Ag3VO4 (P-43n) / DFT (r2SCAN) / volumetric mass density: 6.41 g/cm^3 / energy above the convex hull of competing phases: 33 meV per atom / cohesive energy Ec: 4.31 eV per atom
LiCoNi4Ga2 (R-3m) / DFT-PBEsol / volumetric mass density: 8.25 g/cm^3 / energy above the convex hull of competing phases: 67 meV per atom / D(EF): 1.29 per eV per atom
Hf7Si (C2/m) / DFT (r2SCAN) / volumetric mass density: 12.67 g/cm^3 / energy above the convex hull of competing phases: 53 meV per atom / cohesive energy Ec: 6.39 eV per atom / D(EF): 0.57 per eV per atom
Ba2CaIrO6 (Fm-3m) / hybrid DFT (HSE06) / volumetric mass density: 6.88 g/cm^3 / energy above the convex hull of competing phases: -85 meV per atom
YHfSnN3 (P4/nmm) / r2SCAN+rVV10 / volumetric mass density: 8.17 g/cm^3 / energy above the convex hull of competing phases: 265 meV per atom / cohesive energy Ec: 6.00 eV per atom / D(EF): 0.18 per eV per atom
VNiC (Pma2) / DFT (r2SCAN) / volumetric mass density: 6.92 g/cm^3 / energy above the convex hull of competing phases: 58 meV per atom / cohesive energy Ec: 5.99 eV per atom / D(EF): 0.67 per eV per atom
Cu3ZnTe4 (Cm) / r2SCAN+rVV10 / volumetric mass density: 6.41 g/cm^3 / energy above the convex hull of competing phases: 12 meV per atom / cohesive energy Ec: 3.19 eV per atom / D(EF): 0.26 per eV per atom
Cu2Ga2TaSe5 (Cm) / r2SCAN+rVV10 / volumetric mass density: 6.55 g/cm^3 / energy above the convex hull of competing phases: 104 meV per atom / cohesive energy Ec: 4.16 eV per atom / D(EF): 0.16 per eV per atom
Mg3MnO4 (R-3m) / DFT (r2SCAN) / volumetric mass density: 4.12 g/cm^3 / energy above the convex hull of competing phases: 22 meV per atom / cohesive energy Ec: 5.15 eV per atom
Bi2Sb2TeSe5 (Pm) / r2SCAN+rVV10 / volumetric mass density: 6.74 g/cm^3 / energy above the convex hull of competing phases: 8 meV per atom / cohesive energy Ec: 3.00 eV per atom
Ca3IrO5 (Pnnm) / r2SCAN+rVV10 / volumetric mass density: 5.79 g/cm^3 / energy above the convex hull of competing phases: 46 meV per atom / cohesive energy Ec: 5.67 eV per atom
Mo3N4 (Pbcn) / DFT (r2SCAN) / volumetric mass density: 7.64 g/cm^3 / cohesive energy Ec: 5.64 eV per atom / D(EF): 0.051 per eV per atom
RuWO6 (C2/m) / r2SCAN+rVV10 / volumetric mass density: 4.50 g/cm^3 / energy above the convex hull of competing phases: 257 meV per atom / cohesive energy Ec: 5.41 eV per atom
NiAl2O5 (C2/m) / r2SCAN+U / volumetric mass density: 4.11 g/cm^3 / energy above the convex hull of competing phases: 168 meV per atom
CaB2C2 (Cmce) / r2SCAN+rVV10 / volumetric mass density: 2.55 g/cm^3 / energy above the convex hull of competing phases: 49 meV per atom / cohesive energy Ec: 6.44 eV per atom
FeCoRhSbAs4 (Cc) / r2SCAN+rVV10 / volumetric mass density: 7.92 g/cm^3 / energy above the convex hull of competing phases: 70 meV per atom / cohesive energy Ec: 4.15 eV per atom